Calculated properties

crystal, space group, method, result
TaV2O6, P1, r2SCAN+U, formation energy -2.71 eV/atom
CuSe₃Br, Pmna, Boltzmann equation in r2SCAN+rVV10, "share of the lattice thermal conductivity that is tunnelling between modes at 300 K by the Boltzmann equation in r2SCAN 13.28 %; ratio of the best direction's lattice thermal conductivity to the worst's at 300 K by the Boltzmann equation in r2SCAN 2.16; lattice thermal conductivity in its worst direction at 300 K by the Boltzmann equation in r2SCAN 0.64 W/(m K); mean width of the phonons, as a share of their frequency, at 300 K by the Boltzmann equation in r2SCAN 3.84 %; mean lattice thermal conductivity at 300 K by the Boltzmann equation in r2SCAN 1.04 W/(m K)"